With PBE, we obtain for a (0001)-cut slab of Fe3Ni2 intermetallic (about 8 Å thick ({111} on the underlying cubic axes), with Ru for the outermost Fe) a spin polarisation near the Fermi level of -45.42 % and a largest spin moment on one atom of 2.761 μB.

With PBEsol, we obtain for a (11-20) slab of CoCu intermetallic (space group P-6m2, hexagonal) (3.7 Å film) (remark: doubtful) a spin polarisation near the Fermi level of -62.98 %.

Calculations on ordered MnSi0.75Ge0.25 (space group R3, rhombohedral) with AM05 (remark: doubtful: the average over energy may be far from the value at the Fermi level itself, and can even change the other way) yield a spin polarisation near the Fermi level of -15.46 %.

With PBEsol, we obtain for Vac(O)[0] (site 2 of 3) in titanium vanadium oxide (Ti3VO8) (space group Cmmm, orthorhombic) (24-atom cell) (remark: doubtful: the average over energy may be far from the value at the Fermi level itself, and can even change the other way) a spin polarisation near the Fermi level of 67.22 %.